Computed values

Task: estimate the OFR2 result for Au5 Lu1 Y2 (Amm2) (remark: doubtful: the cell and its end members may not have kept one structure).
Answer: E_mix (ref. Y3Au5 and Lu3Au5, both P-62m) -2.688 meV/atom